First-principles data

We ran r²SCAN+rVV10 on Fr2NaSb (space group P6_3/mmc, no. 194) and found that its density of states effective mass for electrons is 0.14 mₑ, its effective density of states in the conduction band at 300 K is 1.3e+18 cm⁻³, its splitting between the lowest and second-lowest conduction bands is 1.53 eV, its effective mass (holes) is 3.2 mₑ, its m*_DOS,h is 7.3 mₑ and its N_v at 300 K is 5e+20 cm⁻³.
We ran r2SCAN on AcAg2BS4 (space group I222) and found that its density of states effective mass for electrons is 0.59 mₑ, its effective density of states in the conduction band at 300 K is 1.1e+19 cm⁻³, its splitting between the lowest and second-lowest conduction bands is 1.54 eV, its effective mass (holes) is 0.49 mₑ, its m*_DOS,h is 0.49 mₑ and its N_v at 300 K is 8.7e+18 cm⁻³.
When WSb3(PO4)6 (space group R3, no. 146) is calculated with r²SCAN+U, the density of states effective mass for electrons is 1.4 mₑ, the effective density of states in the conduction band at 300 K is 4.2e+19 cm⁻³, the CB1–CB2 separation within the CBM spin channel is 0.53 eV, the energy of the opposite-spin conduction band minimum above the CBM is 0.53 eV, the effective mass (holes) is 10 mₑ and the m*_DOS,h is 8.4 mₑ.
When Sr2RhSbO6 (space group P2_1/c, no. 14) is calculated with r2SCAN, the density of states effective mass for electrons is 3.0 mₑ, the effective density of states in the conduction band at 300 K is 1.3e+20 cm⁻³, the splitting between the lowest and second-lowest conduction bands is 0.00 eV, the effective mass (holes) is 2.1 mₑ, the m*_DOS,h is 4.0 mₑ and the N_v at 300 K is 2e+20 cm⁻³.